A (11-20)-oriented surface of Al3InAsSb3 (space group R3m) (17.3 Å thick) was studied in rev-vdW-DF2 (remark: doubtful: it includes the strain energy of another functional's geometry), where its E_surf equals 0.9 J/m^2.
A (1 1 0)-oriented surface of CsKSe (space group F-43m) (11.3 Å thick) was studied in PBEsol, where its E_surf equals 0.2 J/m^2.
In the lab, Cd (phase not stated) shows a mean surface energy of 0.675 J/m² (563 to 573 K). Within PBEsol, the (10-10) surface of hcp Cd (space group P63/mmc) (12.7 Å film) is found to have an E_surf of 0.5 J/m^2.
A (11-20)-oriented surface of PdTeSe (space group P3m1) (5.9 Å thick) was studied in PET-OMAD-S (machine-learned potential), where its E_surf equals 0.7 J/m^2.